Calculated properties

formula	case	theory	remark	log10(sr) at 300 °C, with sr the reactive sticking coefficient without blocking by the layer
reaction Ru(PhEt)(chd)* → Ru(cyclo[C(CHCH3)CHCHCHCHCH])(chd)* + H* on Ru(0001) precovered with 0.6 PhEt per nm²	1.59 nm² cell, PhEt: ethylbenzene, chd: 1,3-cyclohexadiene	harmonic transition-state theory on RPBE//rev-vdW-DF2	any barrier to entering the layer is left out; may be too fast, as any rise to the separated fragments isn't counted	-14.9